First-principles data

formula & symmetry & case & theory & result \\
\hline
luzonite-type In3GaAs4 & P-43m & In_i migration, ion charge: 3, path: the easiest & r2SCAN+rVV10 on a learned potential's paths & migration barrier 0.73 eV \\
Si & - & Sn_i migration, 2+ charge state & r²SCAN & migration barrier (in all three dimensions) 1.32 eV \\